Calculated properties

formula & system & theory & remark & segregation energy from the film's middle (negative if favorable) [eV per Si] \\
\hline
unsupported ($\bar{1}$11) nanosheet comprising 6 cationic layers of m-HfO$_2$ (P21/c) & bare, doped with 1 Si for Hf per 44 Å² cell, dopants in the outermost cation layer & PBEsol on r2SCAN+rVV10 geometries & the same calculation in r2SCAN+rVV10 missed its lab check & -0.885 \\